{"compound": "tetragonal Ti3VC2N2", "space_group": "I4/mmm, No. 139", "method": "r²SCAN", "volume [Å³ per atom]": 9.5}
{"compound": "orthorhombic sodium silver sulfide (NaAgS)", "space_group": "Cmcm, No. 63", "method": "r2SCAN+rVV10", "density [g/cm³]": 4.44, "energy above competing phases [meV/atom]": 40, "cohesive energy [eV/atom]": 3.15}